DFT results

Within r2SCAN, the (100) surface of FeB-type hafnium monosilicide (space group Pnma) (13.7 Å slab) (remark: doubtful: it includes the strain energy of another functional's geometry) is found to have a surface energy of 2.6 J/m².